Q: What does r2SCAN give for Fe8Ir in R-3, no. 148?
A: The V/N is 12.1 A^3/atom.

Task: estimate the r2SCAN+rVV10 result for CuHg2BSe4 in I-42m, no. 121.
Answer: V/N 22.3 A^3/atom